First-principles data

| crystal | space group | system | method | result | experiment |
|---|---|---|---|---|---|
| AlCaNaO₆Te | P2₁, #4 | - | r2SCAN+rVV10 | mass per unit volume 4.94 g/cc; energy above the lowest-energy combination of other phases 14 meV/atom; crystal binding energy relative to isolated atoms 5.05 eV/atom | - |
| Hf₄O₁₆SbZr₃ | P1, #1 | - | DFT (r2SCAN) | mass per unit volume 8.11 g/cc; energy above the lowest-energy combination of other phases 53 meV/atom; crystal binding energy relative to isolated atoms 7.21 eV/atom | - |
| CaZrBi2 | P-3m1 | - | r2SCAN+rVV10 | mass per unit volume 7.57 g/cc; energy above the lowest-energy combination of other phases 21 meV/atom; crystal binding energy relative to isolated atoms 4.04 eV/atom; electronic DOS g(EF) 0.37 per eV per atom | - |
| GeMgO₆Te | P4₂nm, #102 | - | r2SCAN+rVV10 | mass per unit volume 5.79 g/cc; energy above the lowest-energy combination of other phases 2 meV/atom; crystal binding energy relative to isolated atoms 4.69 eV/atom | - |
| AgBaGe | P6₃/mmc, #194 | - | DFT (r2SCAN) | mass per unit volume 6.09 g/cc; energy above the lowest-energy combination of other phases 59 meV/atom; crystal binding energy relative to isolated atoms 3.38 eV/atom; electronic DOS g(EF) 0.89 per eV per atom | - |
| O₃ReTl | Cmcm, #63 | - | DFT (r2SCAN) | mass per unit volume 9.34 g/cc; energy above the lowest-energy combination of other phases 39 meV/atom; crystal binding energy relative to isolated atoms 5.09 eV/atom; electronic DOS g(EF) 0.13 per eV per atom | - |
| CaPt2Ga2 | I4/mmm | - | DFT (r2SCAN) | mass per unit volume 10.30 g/cc; energy above the lowest-energy combination of other phases 66 meV/atom; crystal binding energy relative to isolated atoms 4.71 eV/atom; electronic DOS g(EF) 0.33 per eV per atom | - |
| CsSbTe2 | R3m | - | r2SCAN+rVV10 | mass per unit volume 5.45 g/cc; energy above the lowest-energy combination of other phases 25 meV/atom; crystal binding energy relative to isolated atoms 2.76 eV/atom | - |
| YZrB4 | P6/mmm | - | DFT (r2SCAN) | mass per unit volume 5.55 g/cc; energy above the lowest-energy combination of other phases -6 meV/atom; crystal binding energy relative to isolated atoms 6.61 eV/atom; electronic DOS g(EF) 0.23 per eV per atom | - |
| GaNaSi₂Te₆ | I4/mcm, #140 | - | DFT (PBEsol) | mass per unit volume 4.72 g/cc; energy above the lowest-energy combination of other phases 27 meV/atom; electronic DOS g(EF) 0.05 per eV per atom | - |
| GaRh2O6 | P42/mnm | - | DFT (r2SCAN) | mass per unit volume 6.69 g/cc; energy above the lowest-energy combination of other phases 54 meV/atom; crystal binding energy relative to isolated atoms 4.58 eV/atom; electronic DOS g(EF) 0.23 per eV per atom | - |
| Sc6Pd16Ge7 | Fm-3m | - | DFT (r2SCAN) | mass per unit volume 8.74 g/cc; energy above the lowest-energy combination of other phases 39 meV/atom; crystal binding energy relative to isolated atoms 4.81 eV/atom; electronic DOS g(EF) 0.45 per eV per atom | - |
| AlCaLaO₆Ti | Pc, #7 | - | DFT (r2SCAN) | mass per unit volume 5.24 g/cc; energy above the lowest-energy combination of other phases 7 meV/atom; crystal binding energy relative to isolated atoms 6.66 eV/atom | - |
| potassium tetrasilicate | R3m, #160 | - | DFT (r2SCAN) | mass per unit volume 2.06 g/cc; energy above the lowest-energy combination of other phases 56 meV/atom; crystal binding energy relative to isolated atoms 5.85 eV/atom | K2Si4O9 (amorphous): density 2.387 g/cm³ |
| Y2NF | R-3m | - | DFT (r2SCAN) | mass per unit volume 5.70 g/cc; energy above the lowest-energy combination of other phases 275 meV/atom; crystal binding energy relative to isolated atoms 5.67 eV/atom; electronic DOS g(EF) 0.21 per eV per atom | - |
| Be₁₅In₂Mg₇Te₂₄ | P1, #1 | no spin | HSEsol | mass per unit volume 4.83 g/cc | - |